Computed values

Formula & Symmetry & Case & Method & Work function [eV] \\
\hline
Nb2Sn2C(0001) surface & R-3m & - & r2SCAN+rVV10 & 5.1 \\
CaNi2Rh3 & P6/mmm & (21-31) surface, no spin & r2SCAN & 4.2 \\
WIr(010) surface & Pnma & - & r2SCAN & 5.0 \\
Mg2Ag3Ga(001) surface & Cmmm & - & r2SCAN & 4.2 \\
TiPt5Al(001) surface & P4/mmm & - & r2SCAN & 4.5 \\
hexagonal Mn3Sn(11-20) surface & P63/mmc & - & r2SCAN & 4.1 \\
ScZrRu2(110) surface & Fm-3m & - & r2SCAN & 4.1 \\
TlLa3Hf5Se3S10(001) surface & C2/m & - & r2SCAN & 3.2 \\
CaPd2As2(105) surface & I4/mmm & - & r2SCAN & 3.7 \\
Pt2Cu(010) surface & C2/m & - & r2SCAN+rVV10 & 5.0 \\
FeNi2Ir2(01-15) surface & R-3m & - & r2SCAN & 5.2 \\
Zr4AlC3(10-10) surface & P63/mmc & - & r2SCAN & 3.3 \\
RhCuGa2(10-2) surface & P21 & - & r2SCAN+rVV10 & 4.7 \\
Co6GeSi(011) surface & Pmmn & - & r2SCAN & 4.5 \\
MgTaAs2(10-11) surface & P63/mmc & - & r2SCAN & 4.5 \\
γ2-AuZn3(110) surface & - & - & r2SCAN & 4.5 \\
SrNi2Ge2(102) surface & I4/mmm & nonmagnetic calculation & PBEsol & 3.9 \\
W4BeB4(131) surface & Cmcm & - & PBEsol & 4.9 \\
U3Hf5C8(001) surface & C2/m & - & r2SCAN & 2.4 \\
SrRh2Ge2(116) surface & I4/mmm & - & r2SCAN & 3.5 \\
Pd2AlSi(10-2) surface & P21 & - & r2SCAN & 4.7 \\
ZrNbN2(001) surface & P4/nmm & - & r2SCAN & 2.1 \\
BaCoGa6(102) surface & P4/mmm & nonmagnetic calculation & PBEsol & 4.0 \\
RhPdZnBi(010) surface & Cmcm & - & PBEsol & 4.1 \\
Pt2B(110) surface & Cmcm & - & r2SCAN+rVV10 & 5.3 \\
Ti6N5(131) surface & C2/m & - & r2SCAN & 2.9 \\
Ta5C3N3(13-3) surface & C2/m & - & PBEsol & 3.7 \\
Sc2Ru(001) surface & I4/mmm & - & r2SCAN & 3.1 \\
MgNi2Si2 & I4/mmm & (114) surface, no spin & r2SCAN & 4.2 \\
Ca4InO(110) surface & Cmcm & - & r2SCAN+rVV10 & 2.8 \\
NiRhAs & P4/nmm & (110) surface, no spin & r2SCAN+rVV10 & 4.7 \\
Cu6Au3Ge(101) surface & P21/m & - & r2SCAN & 5.0 \\